Computed values

the gas-phase ligand exchange BBr3 + BCl3 → BBr2Cl + BBrCl2 by ωB97X-D3(BJ) => length of the first reactant's boron–bromine bond undergoing reaction 1.89 Å, Mayer bond index for the B-Br bond that reacts in the first reactant 1.38, Hirshfeld atomic charge on boron in reactant 1 0.09 e, length of the reacting B–Cl bond in the second reactant 1.74 Å, Mayer bond order of the second reactant's reacting boron–chlorine bond 1.33, Hirshfeld charge on B in the second reactant 0.16 e